crystal & symmetry & method & heat of formation [eV per atom] & experiment \\
\hline
LaVO3 & Pnma & r2SCAN+U & -3.27 & - \\
Mn$_{2}$MoN$_{3}$ & #63 & PBE & -0.33 & - \\
Li3CoCr3O8 & R-3m & r2SCAN+U & -2.12 & - \\
TlCu$_{3}$S$_{2}$ & #12 & r2SCAN & -0.29 & formation enthalpy -145.8 kJ/mol (298 K, EMF) \\
Cs$_{2}$CoFeO$_{6}$ & #11 & r2SCAN+U & -1.11 & - \\
Fe$_{2}$Ge$_{2}$Se$_{7}$ & #5 & r2SCAN & -0.28 & - \\
PtThO & #141 & r2SCAN & -2.54 & - \\
CsNaMn$_{2}$As$_{2}$ & #129 & r2SCAN & -0.66 & - \\
alpha-quartz GeO2 & P3121 & r2SCAN+U+rVV10 & -1.84 & formation enthalpy -131.7 kcal/mol (quartz type) \\
Gd4CO4 & R-3m & PBE & -2.60 & - \\
TlCo$_{2}$SbO$_{6}$ & #12 & r2SCAN+rVV10 & -1.35 & - \\
BaAlBO$_{4}$ & #161 & r2SCAN & -3.09 & - \\
K4Mn3FeTe8 & C2 & r2SCAN & -0.69 & - \\
La$_{2}$FeSb$_{4}$ & #113 & r2SCAN & -0.83 & - \\
KLi$_{2}$AlF$_{6}$ & #176 & r2SCAN & -3.46 & - \\
K$_{2}$Cu$_{3}$P$_{2}$ & #166 & r2SCAN & -0.24 & - \\
NbV(BO$_{3}$)$_{2}$ & #2 & r2SCAN+U & -2.62 & - \\
MgAl$_{2}$SiN$_{4}$ & #82 & r2SCAN & -1.42 & - \\
LiAu$_{2}$As & #5 & r2SCAN & -0.34 & - \\
ZrTiS2 & P-6m2 & r2SCAN & -1.73 & - \\
Ag$_{3}$PS$_{4}$ & #186 & r2SCAN+D4 & -0.25 & - \\
NaMgN & #129 & r2SCANh & -0.44 & - \\
Pb2SnF6 & Fmm2 & r2SCAN & -2.47 & - \\
CsSrScBr6 & I-4 & r2SCAN+rVV10 & -2.08 & - \\